Crystal  System  Functional  Remark  Result
model native oxide of Mo: a-MoO3, 4.1 OH nm⁻²  reaction O-H* + MoO2Cl2 → O-MoO2Cl* + HCl at a full inhibitor layer of butanethiol (bound by BuSH + OH* → C4H9S* + H2O; 4.1 per nm²), less one molecule per cell,, in-plane cell area 1.46 nm²  rev-vdW-DF2//r2SCAN+rVV10  not checked against measurements; one patch of a glass that a learned potential made  transition-state energy (relative to the separated reactants) 0.02 eV; activation barrier (from the adsorbed state) 0.84 eV; shift of the transition-state energy by the inhibitor (inhibited less uninhibited surface, each at its best site) -0.15 eV; reaction energy (from the separated reactants to the adsorbed products) 0.02 eV; reaction energy (from the separated reactants to the separated products) 0.25 eV
beta-Si3N4 (0001) with 6.0 OH and 6.0 NH groups per nm²  reaction O-H* + HfCl4 → O-HfCl3* + HCl at a full inhibitor layer of (dimethylamino)trimethylsilane (bound by SiMe3(NMe2) + H* → SiC3H9* + C2H7N; 2.0 per nm²), less one molecule per cell,, in-plane cell area 1.50 nm²  ωB97M-V//r2SCAN+rVV10  not checked against measurements; from a constrained structure, not a true saddle; the slab has a lower form  transition-state energy (relative to the separated reactants) -0.37 eV; activation barrier (from the adsorbed state) 1.56 eV; shift of the transition-state energy by the inhibitor (inhibited less uninhibited surface, each at its best site) -0.35 eV
a-SiCN:H with 39 at.% H (modeled as Si36N22C28H54)  reaction Si-H + H2S → Si-SH + H2 of one molecule with one Si-H bond, at one 1.5 Å bond picked for a low product, with the attacked Si bonded to 1 H, 1 N and 2 C, and the leaving H to 1 Si  PBE0-D3(BJ) on r2SCAN+rVV10 geometries  barely checked against measurements; the glass is a bond-switching model; probably about 0.2 eV too low, to judge by coupled cluster on molecules  transition-state energy (relative to the free gas and the empty glass) 1.69 eV; activation barrier (from the molecule's lowest state beside the bond) 2.17 eV
bare copper(111)  reaction [C4H9O3P]H* + Hf(OtBu)4 → [C4H9O3P]Hf(OtBu)3* + tBuOH (Hf(OtBu)4 = tetrakis(tert-butoxo)hafnium) at a full inhibitor layer of butylphosphonic acid (bound by BuPO3H2 → PC4H10O3* + ½ H2; 5.4 per nm²), less one molecule per cell,, in-plane cell area 1.48 nm²  r2SCAN+rVV10  not checked against measurements; a higher saddle may lie on the way; an unconfirmed saddle; the reference layer relaxed to a lower form  transition-state energy (relative to the separated reactants) 2.18 eV; activation barrier (from the adsorbed state) 2.96 eV
amorphous Ta2O5 with 4.7 OH per nm²  reaction [C5H7O2]* + Ru(EtCp)2 → EtCp* + [C5H7O2]Ru(EtCp)* (Ru(EtCp)2 = bis(ethylcyclopentadienyl)ruthenium) at a full inhibitor layer of acetylacetone (enol) (bound by Hacac + OH* → C5H7O2* + H2O; 3.1 per nm²), 1.27 nm² cell  ωB97M-V//r2SCAN+rVV10  not checked against measurements; a higher saddle may lie on the way; from a constrained structure, not a true saddle; one patch of a glass that a learned potential made; the constraint may raise the top; the slab has a lower form  transition-state energy (relative to the separated reactants) 3.59 eV
bare ruthenium(0001)  reaction HfCpCl3 → Hf(C5H5)Cl2* + Cl* (HfCpCl3 = trichloro(cyclopentadienyl)hafnium) at a full inhibitor layer of bis(dimethylamino)dimethylsilane (bound by SiMe2(NMe2)2 → SiC6H17N2* + ½ H2; 1.9 per nm²), less one molecule per cell,, in-plane cell area 1.57 nm²  rev-vdW-DF2//r2SCAN+rVV10  not checked against measurements  transition-state energy (relative to the separated reactants) -1.79 eV; activation barrier (from the adsorbed state) 0.19 eV; shift of the transition-state energy by the inhibitor (inhibited less uninhibited surface, each at its best site) 0.59 eV; reaction energy (from the separated reactants to the adsorbed products) -2.07 eV
hydrogenated amorphous silicon nitride (a-SiN:H, 20 at.% H, Si44N62H26 supercell)  reaction Si-N + CH3OH → Si-OCH3 + H-N of one molecule with one Si-N bond, single representative site, d(Si–N) = 1.74 Å, attacked Si coordination: 1 H + 3 N, leaving N coordination: 3 Si, ∠Si–N–Si = 111° and 126° to the breaking bond  PBE0-D3(BJ) on r2SCAN+rVV10 geometries  barely checked against measurements; the glass is a bond-switching model; probably about 0.2 eV too low, to judge by coupled cluster on molecules; the attacked bond doesn't fully break  transition-state energy (relative to the free gas and the empty glass) 2.37 eV; activation barrier (from the molecule's lowest state beside the bond) 1.16 eV
amorphous SiO2 with 4.1 OH per nm²  reaction OH* + imidazole → N2C3H3* + H2O, 1.45 nm² cell  r2SCAN+rVV10  this method missed its lab check on barriers; one patch of a glass that a learned potential made; the reference surface relaxed to a lower form; the slab has a lower form  transition-state energy (relative to the separated reactants) 0.80 eV
OH- and H-passivated Si(100)-(2×1) with one of each on every dimer and the OH groups lined up on a single side of the row  reaction O-[C3H9Si]* + Ru(EtCp)2 → O-Ru(EtCp)* + [C3H9Si]EtCp (Ru(EtCp)2 = bis(ethylcyclopentadienyl)ruthenium) at a full inhibitor layer of (dimethylamino)trimethylsilane (bound by SiMe3(NMe2) + H* → SiC3H9* + C2H7N; 3.4 per nm²), in-plane cell area 1.18 nm²  optB88-vdW//r2SCAN+rVV10  not checked against measurements; from a constrained structure, not a true saddle  transition-state energy (relative to the separated reactants) 5.81 eV
amorphous HfO2 with 6.7 OH/nm²  reaction [C4H9O3P]H* + Hf(NEtMe)4 → [C4H9O3P]Hf(NEtMe)3* + HNEtMe (Hf(NEtMe)4 = tetrakis(ethylmethylamido)hafnium) at a full inhibitor layer of butylphosphonic acid (bound by BuPO3H2 + OH* → PC4H10O3* + H2O; 3.3 per nm²), less one molecule per cell,, in-plane cell area 1.19 nm²  r2SCAN+rVV10  not checked against measurements; an unconfirmed saddle; one patch of a glass that a learned potential made  transition-state energy (relative to the separated reactants) -0.71 eV; activation barrier (from the adsorbed state) 0.61 eV
bare molybdenum(110)  reaction Mo(NtBu)2(NMe2)2 → Mo(NtBu)2(NMe2)* + NMe2* (Mo(NtBu)2(NMe2)2 = bis(tert-butylimido)bis(dimethylamido)molybdenum) at a full inhibitor layer of trimethoxy(propyl)silane (bound by Si(nPr)(OMe)3 → SiC5H13O2* + CH2O* + ½ H2; 2.0 per nm²), in-plane cell area 1.54 nm²  rev-vdW-DF2//r2SCAN+rVV10  not checked against measurements; the inhibitors move aside, over an unknown barrier  transition-state energy (relative to the separated reactants) 2.08 eV; activation barrier (from the adsorbed state) 2.85 eV; shift of the transition-state energy by the inhibitor (inhibited less uninhibited surface, each at its best site) 6.10 eV
amorphous phase of TiO2  reaction Ti-O + H2O → Ti-OH + H-O of one molecule with one Ti-O bond, on average for 3 bonds taken as representative  r2SCAN on r2SCAN+rVV10 geometries  barely checked against measurements; a learned potential made the glass; probably about 0.2 eV too low, to judge by coupled cluster on molecules; the search is unsure in glasses with a metal; at some sites the attacked bond doesn't fully break; at some sites a higher saddle may lie on the way  transition-state energy (relative to the free gas and the empty glass) 1.39 eV